{"compound": "Fe2CoNi", "space_group": "I-4m2, No. 119", "method": "MEAM (force field)", "cell volume per atom [A^3/atom]": 11}
{"compound": "ordered Ba0.5Sr0.5RuO3", "space_group": "Imm2, No. 44", "system": "substitutional N impurity at the O site (NO) (site 2 of 3), 16.7% N substitution", "method": "GGA-PBE", "DOS near EF (about ±0.4 eV) [states/eV per atom]": 0.398, "spin polarization P close to the Fermi level [%]": -3.53, "net spin magnetisation per cell [Bohr magnetons]": 0.217}
{"compound": "TeSe5", "space_group": "P1, No. 1", "method": "GGA-PBE", "lattice constant b [angstrom]": 6.804, "c-axis length [angstrom]": 6.817}
{"compound": "orthorhombic zinc monoantimonide", "space_group": "Pbca, No. 61", "system": "(010) surface plane, 11.7 Å thin film", "method": "HSE06@PBE", "calculated direct gap Eg,dir [eV]": 1.114}
{"compound": "ordered Mg2.5Zn2.5Au", "space_group": "Pm, No. 6", "method": "PET-OMAD-S (machine-learned potential)", "VRH shear modulus G [GPa]": 20.01, "VRH Young's modulus [GPa]": 53.42, "frequency of the highest optical mode at Γ in the computed cell [cm-1]": 305.0}
{"compound": "SiO2 (silicon(IV) oxide)", "system": "slab cut parallel to the (001) plane, ~9 Å thick, outermost O replaced by Se", "method": "GGA-PBE", "electron affinity χ [eV]": 4.1}
{"compound": "chalcopyrite Ga0.5Al0.5P", "system": "(110) surface plane, 7.7 Å thin film", "method": "GGA-PBE", "VBM depth below vacuum [eV]": 5.6}
{"compound": "NaAg2SbS4", "space_group": "I-42m, No. 121", "method": "LDA", "remark": "doubtful", "reciprocal of the direction-averaged inverse hole effective mass [mₑ]": 0.676}
{"compound": "ordered ZrSi0.5Ge0.5", "space_group": "Pmn21, No. 31", "method": "GGA-PBEsol", "cell length a [angstrom]": 3.823, "lattice constant b [angstrom]": 6.995, "c-axis length [angstrom]": 5.323}
{"compound": "B2 caesium bromide", "lab value": "longitudinal speed of sound 2.464 km/s (CsCl structure, polycrystal, derived from elastic constants and density, VRH average), transverse speed of sound 1.408 km/s (CsCl type, single crystal, 298 K, Hill average of single-crystal constants, ultrasonic pulse), Debye temperature 118 K (CsCl type, 298 K, diffraction, X-ray Debye-Waller factors)", "method": "r²SCAN", "polycrystalline longitudinal sound velocity [km/s]": 2.540, "transverse elastic wave velocity in the polycrystal [km/s]": 1.471, "Debye temperature from elastic constants [K]": 141.6}
{"compound": "ordered Hf0.25Ti0.75O2", "space_group": "Pm, No. 6", "system": "neutral H interstitial (H_i), 24-atom cell, chemical potentials of the pure elements", "method": "LDA", "defect formation energy [eV]": 0.6}
{"compound": "ordered Sn0.5Si0.5O2", "space_group": "P21, No. 4", "system": "(100) surface plane, 9.3 Å thin film", "method": "rSCAN", "remark": "doubtful: it includes the strain energy of another functional's geometry", "surface formation energy [J/m2]": 0.4}
{"compound": "ordered MgS0.5Te0.5", "space_group": "P3m1, No. 156", "system": "neutral Mg vacancy (VMg) (next to 1 S and 3 Te), 36 atoms per supercell", "method": "HSE", "remark": "doubtful", "calculated maximum bandgap in the neighbourhood of the Fermi energy [eV]": 1.605, "net spin magnetisation per cell [Bohr magnetons]": 2, "maximum spin magnetic moment on a single atom [Bohr magnetons]": 0.331}
{"compound": "rock-salt HfN", "space_group": "Fm-3m", "system": "(001) surface, 20.4 Å film", "method": "optB88-vdW", "DOS near EF (about ±0.2 eV) [states/eV per atom]": 0.295}
{"compound": "rhombohedral bismuth iron oxide", "system": "neutral Bi vacancy (VBi), 40-atom cell, chemical potentials of the pure elements", "method": "r²SCAN", "remark": "doubtful", "defect formation energy [eV]": 4.3}
{"compound": "vanadium(IV) oxide(B)", "method": "GGA-PBEsol", "DOS near EF (about ±0.4 eV) [states/eV per atom]": 0.407, "spin polarization P close to the Fermi level [%]": 91.78, "maximum spin magnetic moment on a single atom [Bohr magnetons]": 1.163}
{"compound": "ordered Al0.25Ga0.75P", "space_group": "P-43m, No. 215", "method": "MACE-MPA-0+D3(BJ) (machine-learned potential)", "cell volume per atom [A^3/atom]": 20}
{"compound": "ZnS (zinc monosulfide)", "space_group": "I-4m2, No. 119", "system": "neutral Zn vacancy (VZn), in-plane strain: -1.2% biaxial, plane: (001), cell size: 32 atoms, μ_S at the S-rich limit", "method": "SevenNet-l3i5 (machine-learned potential)", "defect formation energy [eV]": 2.1}
{"compound": "Li3Bi (trilithium bismuthide)", "space_group": "P63/mmc, No. 194", "system": "(0001) surface plane, 4.2 Å thin film", "method": "SCAN", "electron affinity χ [eV]": 1.9}
{"compound": "Mg2ZnO3", "space_group": "P-3m1", "system": "neutral Mg vacancy (site 1 of 3), 48-atom cell", "method": "r²SCAN", "remark": "doubtful: the moment doesn't fit the electron count, so bands are partly filled on this k-mesh", "net spin magnetisation per cell [Bohr magnetons]": 1.856, "maximum spin magnetic moment on a single atom [Bohr magnetons]": 0.229}
{"compound": "GaAlO3", "space_group": "R32, No. 155", "system": "substitutional N impurity at the O site (NO) (site 2 of 2), 16.7% N substitution", "method": "PBE+D3", "net spin magnetisation per cell [Bohr magnetons]": 1, "maximum spin magnetic moment on a single atom [Bohr magnetons]": 0.516}
{"compound": "Pb2SnSe3", "space_group": "P-3m1, No. 164", "system": "substitutional I impurity at the Se site (ISe) (next to 6 Pb), 1/12 substitution", "method": "r²SCAN", "calculated HOMO-LUMO energy gap ΔEHL [eV]": 0.000}
{"compound": "ordered GeS0.5Se0.5", "space_group": "Pmn21, No. 31", "system": "substitutional N impurity at the S site (NS), 1/8 substitution", "method": "LDA", "remark": "doubtful: it relaxed to a cell whose proportions differ from the given one's by over 8%", "substitution energy E_sub [eV]": 1.7}
{"compound": "BC2N", "space_group": "P2221, No. 17", "system": "(110) surface plane, 5.1 Å thin film", "method": "GGA-PBE", "remark": "doubtful: it includes the strain energy of another functional's geometry", "surface formation energy [J/m2]": 2.0}
{"compound": "Ca2NI", "space_group": "R-3m, No. 166", "system": "(11-20) surface plane, 3.8 Å thin film", "method": "HSE06@PBE", "calculated bandgap energy [eV]": 2.3}
{"compound": "In5AlP4As2", "space_group": "P3m1", "system": "Si substituting for As (next to 4 In), 1 in 8", "method": "GGA-PBEsol", "remark": "doubtful: the moment doesn't fit the electron count, so bands are partly filled on this k-mesh", "calculated HOMO-LUMO energy gap ΔEHL [eV]": 0.000}
{"compound": "Na3Ag2Cl5", "space_group": "Immm, No. 71", "method": "PBE0+D3(BJ)", "calculated bandgap energy [eV]": 4.2}
{"compound": "MnCr2S4 (manganese thiochromite)", "space_group": "I41/amd, No. 141", "system": "substitutional Zn impurity at the Mn site (ZnMn), 1/4 substitution", "method": "LDA", "remark": "doubtful: the moment doesn't fit the electron count, so bands are partly filled on this k-mesh", "net spin magnetisation per cell [Bohr magnetons]": 36.57, "maximum spin magnetic moment on a single atom [Bohr magnetons]": 3.766}
{"compound": "Al3InPAs3", "space_group": "Amm2", "system": "neutral As vacancy (next to 3 Al and 1 In), 32-atom cell", "method": "HSEsol", "calculated maximum bandgap in the neighbourhood of the Fermi energy [eV]": 1.042, "calculated HOMO-LUMO energy gap ΔEHL [eV]": 0.000}
{"compound": "CrNbC2", "space_group": "P-6m2", "method": "r²SCAN", "DOS near EF (about ±0.2 eV) [states/eV per atom]": 0.567, "average Fermi velocity [10⁵ m/s]": 3.108}
{"compound": "L1₀-ordered AgAu", "system": "(110) surface plane, 10.3 Å thin film", "method": "EAM (force field)", "surface formation energy [J/m2]": 1.0}
{"compound": "Al3PAsSb", "space_group": "P3m1", "method": "GGA-PBEsol", "elastic constant C13 [GPa]": 36.51, "elastic constant C33 [GPa]": 134.9, "elastic constant C44 [GPa]": 31.41, "Poisson's ratio νH in the Hill approximation": 0.272, "Vickers hardness HV from an empirical formula [GPa]": 5.493}